First-principles data

With PBEsol on HSE06 geometries, we obtain for the vacancy-silicon pair (V_{Ga}–Si_{Ga}) in ZB gallium arsenide (charge -1, spin 1/2, about C1 symmetry, nucleus: Si with 4 As at 2.35 to 2.41 Å, part of the defect, 4.67 Å from the atom with the most spin) a spin-up minus spin-down electron count in the atom's Voronoi cell of 0.001 electrons.

With HSE06, we obtain for platinum replacing indium (Pt_{In}) in zinc-blende indium phosphide (space group #216) (charge +1, spin 1, about Cs symmetry, nucleus: In with 4 P at 2.55 to 2.59 Å, 4.18 Å from the atom with the most spin, mean of 2 alike) (remark: the ground state is unsure) a spin-up minus spin-down electron count in the atom's Voronoi cell of 0.023 electrons, a s contribution to the site's PAW-sphere spin magnetisation of 0.002 electrons, a PAW-sphere p spin population of the atom of 0.017 electrons and an atomic d spin population ρd (PAW sphere) of 0.008 electrons.

Calculations on Au on Si's site next to interstitial vanadium (V, which isn't a vacancy) in diamond cubic Si (space group Fd-3m) (charge +1, spin 1/2, about C2v symmetry, nucleus: Si with 4 Si at 2.36 to 2.37 Å, 7.07 Å from the atom with the most spin, mean of 2 alike) with PBEsol on HSE06 geometries (remark: the ground state is unsure; may be spin-contaminated) yield a spin-up minus spin-down electron count in the atom's Voronoi cell of -0.021 electrons.

With HSE06, we obtain for the nitrogen-aluminum pair (N_{Ge}–Al_{Ge}) in alpha-germanium (at the measured lattice, charge -1, spin 1/2, about Cs symmetry, nucleus: Ge with 4 Ge at 2.45 Å, 4.06 Å from the atom with the most spin) (remark: this charge is never the stable one) a spin-up minus spin-down electron count in the atom's Voronoi cell of 0.032 electrons, a s contribution to the site's PAW-sphere spin magnetisation of 0.004 electrons, a PAW-sphere p spin population of the atom of 0.013 electrons and an atomic d spin population ρd (PAW sphere) of 0.001 electrons.

Calculations on tantalum replacing titanium (Ta_{Ti}) in rutile titanium dioxide (space group #136) (charge 0, spin 1/2, about C2v symmetry, nucleus: Ta with 6 O at 1.96 to 1.99 Å, part of the defect, 8.86 Å from the atom with the most spin) with DD-PBE0 on HSE06 geometries (remark: the defect's images may have set the spin's place) yield a spin-up minus spin-down electron count in the atom's Voronoi cell of 0.001 electrons.

With PBEsol on HSE06 geometries, we obtain for chromium replacing zirconium (Cr_{Zr}) in m-zirconia (charge +1, spin 1/2, about C1 symmetry, nucleus: Zr with 7 O at 2.06 to 2.31 Å, 3.33 Å from the atom with the most spin) a spin-up minus spin-down electron count in the atom's Voronoi cell of 0.005 electrons.

With HSE06, we obtain for the magnesium-boron pair (Mg_{Si}–B_{Si}) in 4H-silicon carbide (space group #186) (4H polytype, charge -2, spin 1/2, on the quasi-cubic site of Si and the quasi-cubic site of Si, about C1 symmetry, nucleus: Si with 4 C at 1.87 to 1.90 Å, 4.36 Å from the atom with the most spin) a spin-up minus spin-down electron count in the atom's Voronoi cell of 0.013 electrons, a s contribution to the site's PAW-sphere spin magnetisation of 0.001 electrons, a PAW-sphere p spin population of the atom of 0.006 electrons and an atomic d spin population ρd (PAW sphere) of 0.002 electrons.

Calculations on Sc on Hf's site next to Si on Hf's site in monoclinic HfO2 (space group P21/c) (charge 0, spin 1/2, about C1 symmetry, nucleus: Hf with 7 O at 2.03 to 2.25 Å, 2.21 Å from the atom with the most spin) with PBEsol on HSE06 geometries (remark: a lower, rearranged state exists) yield a spin-up minus spin-down electron count in the atom's Voronoi cell of -0.010 electrons.

Calculations on the yttrium-tungsten pair (Y_{Hf}–W_{Hf}) in ordered Hf0.5Zr0.5O2 (space group #7) (polar orthorhombic phase, Hf and Zr in alternate (001) planes, charge -1, spin 1, about C1 symmetry, nucleus: W with 7 O at 2.03 to 2.29 Å, part of the defect and with the most spin) with r2SCAN on HSE06 geometries yield a spin-up minus spin-down electron count in the atom's Voronoi cell of 1.470 electrons.

With r2SCAN on HSE06 geometries, we obtain for Y on Al's site next to a vacancy of Al in wurtzite AlN (space group P63mc) (charge -1, spin 1, about Cs symmetry, nucleus: Al with 4 N at 1.87 to 1.89 Å, 1.88 Å from the atom with the most spin, mean of 2 alike) a spin-up minus spin-down electron count in the atom's Voronoi cell of 0.002 electrons.

Calculations on technetium replacing tin (Tc_{Sn}) in cassiterite (tin dioxide) (charge 0, spin 3/2, about D2h symmetry, nucleus: Tc with 6 O at 2.02 to 2.03 Å, part of the defect and with the most spin) with PBEsol on HSE06 geometries yield a spin-up minus spin-down electron count in the atom's Voronoi cell of 2.257 electrons.

With r2SCAN on HSE06 geometries, we obtain for the manganese-indium pair (Mn_{Ga}–In_{Ga}) in hexagonal gallium nitride (charge -1, spin 5/2, about Cs symmetry, nucleus: Mn with 4 N at 2.06 to 2.07 Å, part of the defect and with the most spin) a spin-up minus spin-down electron count in the atom's Voronoi cell of 4.466 electrons.

Calculations on the hydrogen-zinc pair (H_{i}–Zn_{Ga}) in zinc-blende gallium phosphide (space group #216) (charge -1, spin 1/2, about Cs symmetry, nucleus: Ga with 4 P at 2.34 to 2.37 Å and 1 H at 2.54 Å, 3.85 Å from the atom with the most spin, mean of 2 alike) with r2SCAN on HSE06 geometries (remark: this charge is never the stable one) yield a spin-up minus spin-down electron count in the atom's Voronoi cell of 0.020 electrons.

With PBEsol on HSE06 geometries, we obtain for vanadium replacing boron in BN (boron nitride) (space group #216) (charge 0, spin 1, about Td symmetry, nucleus: V with 4 N at 1.83 Å, part of the defect and with the most spin) a spin-up minus spin-down electron count in the atom's Voronoi cell of 1.722 electrons.

Calculations on Ti on Hf's site in HfSiO4 (space group I41/amd) (charge -2, spin 1, about Cs symmetry, nucleus: Si with 4 O at 1.60 to 1.63 Å, 3.53 Å from the atom with the most spin) with DD-PBE0 on HSE06 geometries yield a spin-up minus spin-down electron count in the atom's Voronoi cell of 0.004 electrons.

With r2SCAN on HSE06 geometries, we obtain for the silicon-nitrogen pair (Si_{C}–N_{C}) in cubic diamond (carbon) (charge 0, spin 1/2, about Cs symmetry, nucleus: Si with 1 N at 1.65 Å and 3 C at 1.73 to 1.74 Å, part of the defect, 2.7 Å from the atom with the most spin) a spin-up minus spin-down electron count in the atom's Voronoi cell of 0.002 electrons.

Calculations on iridium replacing silicon (Ir_{Si}) in zinc-blende Si0.5Ge0.5 (an ordered alloy, charge 0, spin 1/2, about C3v symmetry, nucleus: Si with 4 Ge at 2.40 Å, 6.9 Å from the atom with the most spin, mean of 3 alike) with PBEsol on HSE06 geometries yield a spin-up minus spin-down electron count in the atom's Voronoi cell of 0.003 electrons.

With r2SCAN on HSE06 geometries, we obtain for osmium replacing silicon (Os_{Si}) in β-silicon nitride (space group #176) (charge +1, spin 1/2, about Cs symmetry, nucleus: N with 2 Si at 1.73 to 1.75 Å and 1 Os at 1.88 Å, 1.88 Å from the atom with the most spin, mean of 2 alike) a spin-up minus spin-down electron count in the atom's Voronoi cell of 0.158 electrons.

With DD-PBE0 on HSE06 geometries, we obtain for the silicon-germanium pair (Si_{La}–Ge_{La}) in hexagonal lanthanum oxide (space group #164) (charge +1, spin 1/2, about C1 symmetry, nucleus: La with 7 O at 2.31 to 3.01 Å, 4.88 Å from the atom with the most spin) (remark: this charge is never the stable one) a spin-up minus spin-down electron count in the atom's Voronoi cell of 0.004 electrons.

Calculations on the vacancy-scandium pair (V_{Mg}–Sc_{Mg}) in rock-salt magnesium oxide (charge +2, spin 3/2, about C2v symmetry, nucleus: Sc with 6 O at 2.05 to 2.17 Å, part of the defect, 3.57 Å from the atom with the most spin) with r2SCAN on HSE06 geometries yield a spin-up minus spin-down electron count in the atom's Voronoi cell of -0.002 electrons.

Calculations on cobalt replacing titanium (Co_{Ti}) in antiferrodistortive strontium titanate (charge +1, spin 1, about C1 symmetry, nucleus: Ti with 6 O at 1.84 to 2.11 Å, 3.96 Å from the atom with the most spin) with PBEsol on HSE06 geometries (remark: a lower, rearranged state exists; some of the distortion may be the host's own) yield a spin-up minus spin-down electron count in the atom's Voronoi cell of -0.002 electrons.

Calculations on the germanium-fluorine pair (Ge_{Y}–F_{O}) in cubic yttrium oxide (charge -1, spin 1/2, on the Y site with 6 O at a mean 2.28 Å, about C1 symmetry, nucleus: Y with 1 F at 2.22 Å and 5 O at 2.23 to 2.34 Å, 3.48 Å from the atom with the most spin) with DD-PBE0 on HSE06 geometries yield a spin-up minus spin-down electron count in the atom's Voronoi cell of 0.057 electrons.

Calculations on fluorine replacing oxygen (F_{O}) in zircon (ZrSiO4) (charge 0, spin 1/2, about Cs symmetry, nucleus: Zr with 7 O at 2.06 to 2.28 Å and 1 F at 2.28 Å, 3.91 Å from the atom with the most spin) with DD-PBE0 on HSE06 geometries (remark: this charge is never the stable one) yield a spin-up minus spin-down electron count in the atom's Voronoi cell of 0.025 electrons.

With PBEsol on HSE06 geometries, we obtain for the phosphorus-aluminum pair (P_{Ge}–Al_{Ge}) in α-quartz germanium dioxide (space group #152) (charge +1, spin 1/2, about C1 symmetry, nucleus: P with 4 O at 1.52 to 1.55 Å, part of the defect, 4.12 Å from the atom with the most spin) (remark: HSE06, which gave the structure, may spread the hole too far) a spin-up minus spin-down electron count in the atom's Voronoi cell of 0.000 electrons.